Simulation summary

DFT-HSE06 predicts that Ag2Au6GeSb (C2, No. 5) has a formation energy of 0.04 eV per atom.

PET-OMat-S (machine-learned potential) gives C2CdN2Se2 (P21/c) (remark: doubtful: it includes the strain energy of another functional's geometry) a formation energy of 0.22 eV per atom.